- SrGaBi intermetallic (#62): r2SCAN+rVV10 volume 31.7 A^3/atom
- Sn3Ir2NiSc2La (#38): r2SCAN volume 19.9 A^3/atom
- ZrRhAl intermetallic (#62): r2SCAN volume 17.2 A^3/atom
- potassium lanthanum uranium telluride K3La3UTe8 (#166): r2SCAN+rVV10 volume 40.3 A^3/atom
- MgInGa2 intermetallic (#123): r2SCAN volume 20.1 A^3/atom
- holmium antimonide Ho5Sb3 (#193): r2SCAN+rVV10 volume 26.4 A^3/atom
- ZrTa4Nb5 intermetallic (#123): r2SCAN volume 18.5 A^3/atom
- Y4CSeS2 (P2/m): r2SCAN volume 20.9 A^3/atom
- magnesium nickel silicide Mg2Ni5Si4 (#69): r2SCAN volume 13.6 A^3/atom
- MgAgAu2Zn2 intermetallic (#164): r2SCAN volume 16.4 A^3/atom
- Au2KSbS4 (#23): r2SCAN+rVV10 volume 26.7 A^3/atom
- barium fluoride BaF (#166): r2SCAN volume 30.3 A^3/atom